Computed values

With r²SCAN with HSE06 band edges, we obtain for Mg_La in cubic barium lanthanum oxide BaLa₂O₄ (Fd-3m) (optimal growth conditions for forming the defect) a defect formation energy at the valence band maximum (q = +1) of 1.59 eV, a defect formation energy at the valence band maximum (q = 0) of 2.81 eV and a defect formation energy at the valence band maximum (q = -1) of 3.82 eV.

With r²SCAN with HSE06 band edges, we obtain for Mg_Sc in rhombohedral bismuth scandium oxide Bi₃ScO₆ (R-3) (3a site (0, 0, 0), most favorable growth conditions for the defect) a defect formation energy at the valence band maximum (q = -1) of 1.16 eV.

Calculations on Siᵢ in monoclinic Ba₂SiSe₄ (P2₁/m) (optimal growth conditions for forming the defect) with r²SCAN+rVV10 with HSE06 band edges yield a defect formation energy at the valence band maximum (q = +4) of 0.00 eV, a defect formation energy at the valence band maximum (q = +3) of 0.23 eV, a defect formation energy at the valence band maximum (q = +2) of 0.21 eV, a defect formation energy at the valence band maximum (q = +1) of 1.86 eV, a defect formation energy at the valence band maximum (q = 0) of 2.96 eV and a defect formation energy at the valence band maximum (q = -1) of 4.76 eV.

Calculations on N_S in trigonal bismuth indium sulfide Bi₂In₄S₉ (P-3c1) (12g (0.03, 0.38, 0.92), in the defect's most favourable growth limit) with r²SCAN with HSE06 band edges (remark: further charges may be stable) yield a defect formation energy at the valence band maximum (q = +3) of 1.48 eV, a defect formation energy at the valence band maximum (q = +2) of 1.59 eV, a defect formation energy at the valence band maximum (q = +1) of 2.20 eV and a defect formation energy at the valence band maximum (q = -1) of 3.71 eV.

With r²SCAN+rVV10 with HSE06 band edges, we obtain for Ba_Cs in monoclinic CsOH·3H₂O (P2₁/c) (optimal growth conditions for forming the defect) a defect formation energy at the valence band maximum (q = +1) of -2.39 eV, a defect formation energy at the valence band maximum (q = 0) of 3.65 eV and a defect formation energy at the valence band maximum (q = -1) of 10.16 eV.

With r²SCAN+rVV10 with HSE06 band edges, we obtain for Li_Mg in trigonal BaMg₂Bi₂ intermetallic (P-3m1) (optimal growth conditions for forming the defect) a defect formation energy at the valence band maximum (q = 0) of 0.70 eV and a defect formation energy at the valence band maximum (q = -1) of 0.72 eV.

With r²SCAN+rVV10 with HSE06 band edges, we obtain for Seᵢ in orthorhombic SbAsSe₃ (Pnma) (optimal growth conditions for forming the defect) a defect formation energy at the valence band maximum (q = +2) of 0.49 eV, a defect formation energy at the valence band maximum (q = +1) of 1.22 eV, a defect formation energy at the valence band maximum (q = 0) of 1.66 eV, a defect formation energy at the valence band maximum (q = -1) of 2.78 eV and a defect formation energy at the valence band maximum (q = -2) of 3.42 eV.

Calculations on F_O in monoclinic C₂H₅NaO₆P₂Zn (P2₁/c) (Wyckoff 4e, x = 0.38, y = 0.54, z = 0.08, equilibrated with the competing phases the compound would decompose into) with r²SCAN+rVV10 with HSE06 band edges yield a defect formation energy at the valence band maximum (q = +1) of -2.74 eV and a defect formation energy at the valence band maximum (q = -1) of 4.73 eV.

Calculations on Ba vacancy in BaBe2Si2O7 (Pmn21) (in the growth that favours it most) with r²SCAN with HSE06 band edges yield a defect formation energy at the valence band maximum (q = +1) of 5.01 eV, a defect formation energy at the valence band maximum (q = -1) of 5.69 eV and a defect formation energy at the valence band maximum (q = -2) of 7.99 eV.

Calculations on N_O in monoclinic BaMo₃O₁₀ (barium trimolybdate) (P2₁/c) (4e site at (0.37, 0.12, 0.11), most favorable growth conditions for the defect) with r²SCAN with HSE06 band edges yield a defect formation energy at the valence band maximum (q = +3) of -1.79 eV, a defect formation energy at the valence band maximum (q = +2) of 0.08 eV, a defect formation energy at the valence band maximum (q = 0) of 4.32 eV and a defect formation energy at the valence band maximum (q = -1) of 6.19 eV.

With r²SCAN+rVV10 with HSE06 band edges, we obtain for In vacancy in Sc3In3ZrSe8 (R-3m) (in the growth that favours it most) (remark: Its formation energy is below zero at every Fermi level, so either the crystal takes up this defect in bulk, or a competing phase that would limit it isn't listed) a defect formation energy at the valence band maximum (q = 0) of -0.13 eV and a defect formation energy at the valence band maximum (q = -1) of -0.12 eV.

Calculations on V_P in rhombohedral AlCuP₂Se₆ (R3) (3a site (0, 0, 0.78), most favorable growth conditions for the defect) with r²SCAN+rVV10 with HSE06 band edges yield a defect formation energy at the valence band maximum (q = -3) of 6.76 eV.